NbP (P-6m2) | r2SCAN meta-GGA | electronic DOS in a window of about ±0.2 eV centered on the Fermi energy: 0.218 states/eV per atom | average electron speed at the Fermi level: 3.478 10⁵ m/s | orientationally averaged unscreened plasma frequency: 2.196 eV | bare in-plane plasma frequency ω_p,ab: 1.953 eV | c-axis unscreened plasma energy: 2.614 eV | product of resistivity and electron mean free path, averaged over directions: 44.48 10⁻¹⁶ Ω m²
Ti4Al2CN (P-3m1) | WC | electronic DOS in a window of about ±0.2 eV centered on the Fermi energy: 0.450 states/eV per atom
AlB2-type zirconium boride (P6/mmm), uniaxial [11-20] strain of +1.6%, laterally clamped | r2SCAN meta-GGA | electronic DOS in a window of about ±0.2 eV centered on the Fermi energy: 0.097 states/eV per atom | orientationally averaged unscreened plasma frequency: 4.406 eV | product of resistivity and electron mean free path, averaged over directions: 23.85 10⁻¹⁶ Ω m² | total energy per atom referenced to zero strain: 4.639 meV atom⁻¹ | uniaxial stress σ (positive in tension): 8.833 GPa
KTiS2 (P-3m1) | WC | electronic DOS in a window of about ±0.2 eV centered on the Fermi energy: 0.664 states/eV per atom | average electron speed at the Fermi level: 2.828 10⁵ m/s | G_H: 39.27 GPa | Hill Young's modulus E_H: 98.46 GPa | elastic stiffness coefficient c11: 113.2 GPa | elastic stiffness coefficient c12: 37.78 GPa
YTiGe (P4/nmm) | DFT (PBEsol) (remark: doubtful: the average over energy may be far from the value at the Fermi level itself, and can even change the other way) | electronic DOS in a window of about ±0.2 eV centered on the Fermi energy: 1.066 states/eV per atom
perovskite MgCNi3, (001) in-plane biaxial strain of -3%, no out-of-plane cell relaxation | DFT-LDA | electronic DOS in a window of about ±0.2 eV centered on the Fermi energy: 0.812 states/eV per atom | total energy per atom referenced to zero strain: 32.65 meV atom⁻¹ | average in-plane stress (tensile positive): -17.91 GPa
SbAuPdSn (P3m1) | DFT (PBEsol) | electronic DOS in a window of about ±0.2 eV centered on the Fermi energy: 0.399 states/eV per atom | average electron speed at the Fermi level: 8.652 10⁵ m/s | G_H: 29.65 GPa | Hill Young's modulus E_H: 81.32 GPa | elastic stiffness coefficient c11: 136.8 GPa | elastic stiffness coefficient c12: 96.90 GPa
HfWMoC2 (R3m), using the TiWMoC2 cell parameters | r²SCAN+SOC | electronic DOS in a window of about ±0.2 eV centered on the Fermi energy: 0.595 states/eV per atom
bcc columbium, (001)-plane biaxial strain: +1.5% | DFT-LDA | electronic DOS in a window of about ±0.2 eV centered on the Fermi energy: 1.477 states/eV per atom | average electron speed at the Fermi level: 5.659 10⁵ m/s | average in-plane stress (tensile positive): 3.608 GPa
D022 NbPd3 (I4/mmm) | r2SCAN meta-GGA | electronic DOS in a window of about ±0.2 eV centered on the Fermi energy: 0.450 states/eV per atom | average electron speed at the Fermi level: 4.745 10⁵ m/s | orientationally averaged unscreened plasma frequency: 4.532 eV | bare in-plane plasma frequency ω_p,ab: 4.927 eV | c-axis unscreened plasma energy: 3.613 eV | product of resistivity and electron mean free path, averaged over directions: 13.35 10⁻¹⁶ Ω m²
tetragonal lanthanum carbide, uniaxial strain ∥ [110]: +2% | DFT (PBEsol) | electronic DOS in a window of about ±0.2 eV centered on the Fermi energy: 0.335 states/eV per atom | average electron speed at the Fermi level: 7.319 10⁵ m/s | orientationally averaged unscreened plasma frequency: 5.732 eV | product of resistivity and electron mean free path, averaged over directions: 12.37 10⁻¹⁶ Ω m² | total energy per atom referenced to zero strain: 3.140 meV atom⁻¹ | uniaxial stress σ (positive in tension): 2.975 GPa
W7Ti (P-4m2) | DFT (PBE) | electronic DOS in a window of about ±0.2 eV centered on the Fermi energy: 0.680 states/eV per atom
TaMoN (P3m1), using the HfMoN cell parameters | WC | electronic DOS in a window of about ±0.2 eV centered on the Fermi energy: 0.668 states/eV per atom | average electron speed at the Fermi level: 5.105 10⁵ m/s
A15 V3Sb (Pm-3n) | DFT (PBE) (remark: doubtful) | electronic DOS in a window of about ±0.2 eV centered on the Fermi energy: 0.558 states/eV per atom
CaSn2Sb2 (P-3m1), using the CaZn2Sb2 cell parameters | rev-vdW-DF2 | electronic DOS in a window of about ±0.2 eV centered on the Fermi energy: 0.487 states/eV per atom
L12 PdCu3 (Pm-3m), +1.6% biaxial strain in the (001) plane, other dimensions held | r2SCAN meta-GGA | electronic DOS in a window of about ±0.2 eV centered on the Fermi energy: 0.364 states/eV per atom | orientationally averaged unscreened plasma frequency: 7.038 eV | bare in-plane plasma frequency ω_p,ab: 6.990 eV | c-axis unscreened plasma energy: 7.133 eV | product of resistivity and electron mean free path, averaged over directions: 8.260 10⁻¹⁶ Ω m² | basal-plane ρλ: 8.262 10⁻¹⁶ Ω m²